Simulation summary

formula & symmetry & functional & remark & spin moment of Ho [μB] & measured \\
\hline
hcp Ho & P63/mmc & r²SCAN+D4 & 4f moments left out & 0.34 & ordered moment = 9.7 μB (for Ho, approximate, conical structure, neutron diffraction) \\